Calculations on the gas-phase reaction PtMe2(cod) → PtMe(cod) + Me (cod: 1,5-cyclooctadiene) with a collision-limit estimate on ωB97M-V//PBE0-D3(BJ) (remark: not checked against measurements) yield a log₁₀ of the upper-bound high-pressure-limit rate coefficient in s⁻¹ at 200 °C of -13.7, a log₁₀ of the upper-bound high-pressure-limit rate coefficient in s⁻¹ at 300 °C of -7.9 and a log₁₀ of the upper-bound high-pressure-limit rate coefficient in s⁻¹ at 400 °C of -3.9. With r2SCAN meta-GGA, we obtain for P substituting for Mo at the (211) twin boundary in C11b MoSi2 (substituting on the most compressed Mo site, one solute atom per 0.85 nm²) (remark: not checked against measurements; the solute relaxes over 1 Å off that site) a segregation energy relative to a substitutional site in bulk MoSi₂ (negative = favorable segregation) of -1.67 eV.